When Y2IrO5 in P-4m2 is calculated with r2SCAN (remark: the magnetic order is undecided), the net magnetic moment μ is 0.12 Bohr magnetons per atom.
When CuSn(OH)₆ in No. 2 is calculated with r2SCAN+rVV10 (remark: the magnetic order is undecided), the net magnetic moment μ is 0.00 Bohr magnetons per atom.